formula  symmetry  case  functional  remark  result
HfSiO4  #141  substitutional Mn impurity at the Hf site, charge +2, spin 5/2, about Cs symmetry, nucleus: Mn with 6 O at 1.85 to 2.07 Å, part of the defect and with the most spin  PBEsol on HSE06 geometries  -  net unpaired spin inside the atomic Voronoi polyhedron 2.747 electrons
HfO2  #29  substitutional F impurity at the O site adjacent to a substitutional F impurity at the O site, charge -1, spin 1/2, on the O site with 3 Hf at a mean 2.10 Å and the O site with 4 Hf at a mean 2.18 Å, about C1 symmetry, nucleus: Hf with 6 O at 2.07 to 2.42 Å, with the most spin  HSE06 hybrid DFT  this charge is never the stable one; the electron may be partly the host's own  net unpaired spin inside the atomic Voronoi polyhedron 0.203 electrons; atomic s spin population ρ_s (PAW sphere) 0.001 electrons; site-projected net spin of p character (PAW sphere) 0.002 electrons; d contribution to the site's PAW-sphere spin magnetisation 0.158 electrons
A-La2O3  -  substitutional F impurity at the O site adjacent to a substitutional Zr impurity at the La site, charge +1, spin 1/2, on the O site with 6 La at a mean 2.73 Å, about C1 symmetry, nucleus: La with 6 O at 2.32 to 2.66 Å and 1 F at 2.76 Å, 4.08 Å from the atom with the most spin  r2SCAN on HSE06 geometries  -  net unpaired spin inside the atomic Voronoi polyhedron 0.008 electrons
rutile SnO2  #136  substitutional Sc impurity at the Sn site, charge 0, spin 1/2, about Cs symmetry, nucleus: Sc with 6 O at 2.02 to 2.26 Å, part of the defect, 2.26 Å from the atom with the most spin  PBEsol on HSE06 geometries  -  net unpaired spin inside the atomic Voronoi polyhedron -0.009 electrons
cubic Y2O3  Ia-3  Ge on Y's site next to interstitial O, charge 0, spin 1/2, on the Y site with 6 O at a mean 2.28 Å, about C1 symmetry, nucleus: Y with 7 O at 2.17 to 3.03 Å, 2.17 Å from the atom with the most spin  r2SCAN on HSE06 geometries  this charge is never the stable one  net unpaired spin inside the atomic Voronoi polyhedron -0.010 electrons
zinc-blende InP  F-43m  Si on In's site next to a vacancy of In, charge -1, spin 1/2, about C1 symmetry, nucleus: In with 4 P at 2.55 to 2.57 Å, 2.56 Å from the atom with the most spin  PBEsol on HSE06 geometries  -  net unpaired spin inside the atomic Voronoi polyhedron 0.006 electrons
3C-SiC  -  substitutional Al impurity at the Si site adjacent to a substitutional B impurity at the Si site, 3C polytype, charge -1, spin 1/2, about Cs symmetry, nucleus: C with 3 Si at 1.85 to 1.87 Å and 1 Al at 1.98 Å, 3.39 Å from the atom with the most spin  r2SCAN on HSE06 geometries  -  net unpaired spin inside the atomic Voronoi polyhedron 0.031 electrons
α-Al2O3  -  substitutional Ca impurity at the Al site adjacent to a substitutional Si impurity at the Al site, charge -1, spin 1/2, about C1 symmetry, nucleus: Si with 3 O at 1.67 to 1.75 Å, part of the defect and with the most spin  PBEsol on HSE06 geometries  this charge is never the stable one  net unpaired spin inside the atomic Voronoi polyhedron 0.459 electrons